First-principles data

According to r2SCAN meta-GGA, Nb10Ga6C (P-31m) has a G of 104 GPa, a Young's modulus of 262 GPa, a Poisson's coefficient ν of 0.26, a D_calc of 8.25 g/cm^3, a bulk modulus of 180 GPa and a universal anisotropy of 0.16. According to r2SCAN+rVV10, LiPaCl₆ (lithium protactinium chloride) (C2/m) has a G of 9.6 GPa, a Young's modulus of 23.9 GPa, a Poisson's coefficient ν of 0.25, a D_calc of 3.56 g/cm^3, a bulk modulus of 14.7 GPa and a universal anisotropy of 0.91. According to r2SCAN meta-GGA, Y₂Ni₃ZnSi₄ (yttrium nickel zinc silicide) (P-4m2) has a G of 75.9 GPa, a Young's modulus of 192 GPa, a Poisson's coefficient ν of 0.27, a D_calc of 5.84 g/cm^3, a bulk modulus of 138 GPa and a universal anisotropy of 0.29. According to r2SCAN meta-GGA, LaN₂ (lanthanum nitride) (C2/c) has a G of 45.3 GPa, a Young's modulus of 119 GPa, a Poisson's coefficient ν of 0.32, a D_calc of 6.31 g/cm^3, a bulk modulus of 107 GPa and a universal anisotropy of 1.6. According to r2SCAN meta-GGA, HfRuIrAl (F-43m) has a G of 131 GPa, a Young's modulus of 331 GPa, a Poisson's coefficient ν of 0.26, a D_calc of 13.6 g/cm^3, a bulk modulus of 231 GPa and a universal anisotropy of 0.00. At the r2SCAN meta-GGA level, 3R-Pr₅Ni₁₉ shows a G of 56.9 GPa, a Young's modulus of 150 GPa, a Poisson's coefficient ν of 0.32, a D_calc of 8.74 g/cm^3, a bulk modulus of 140 GPa and a universal anisotropy of 0.13. At the r2SCAN+U level, ZnNiAl4O8 (R3m) shows a G of 82.3 GPa, a Young's modulus of 219 GPa, a Poisson's coefficient ν of 0.33, a D_calc of 4.52 g/cm^3, a bulk modulus of 212 GPa and a universal anisotropy of 1.8. According to r2SCAN meta-GGA, ZrZn₂Ga intermetallic (P4/mmm) has a G of 75.2 GPa, a Young's modulus of 184 GPa, a Poisson's coefficient ν of 0.23, a D_calc of 7.39 g/cm^3, a bulk modulus of 112 GPa and a universal anisotropy of 0.11.